Calculated properties

We ran DFT (r2SCAN) on the Nb-Ir-Sn compound Nb₁₂IrSn₃ (Pmmm, #47) and found that its electric field gradient (EFG) Vzz at iridium nuclei is -1.70 ×10²¹ V/m², its iridium electric field gradient (EFG) asymmetry parameter is 0.89, its abs(CQ) for Ir is 33.5 MHz and its highest NQR transition frequency for Ir is 18.8 MHz.
When the Cr-Ir-Pt compound CrIrPt₂ (P4mm, #99) is calculated with DFT (r2SCAN), the electric field gradient (EFG) Vzz at iridium nuclei is 1.23 ×10²¹ V/m² and the iridium electric field gradient (EFG) asymmetry parameter is 0.00.